DFT results

MACE-MPA-0 (machine-learned potential) run on SrCaMg8Ge6 (I4/mmm, No. 139) finished: E_f = -0.37 eV per atom
PBEsol run on Zr2TiN (Immm, No. 71) finished: electronic DOS in a window of about ±0.4 eV centered on the Fermi energy = 0.751 states/eV per atom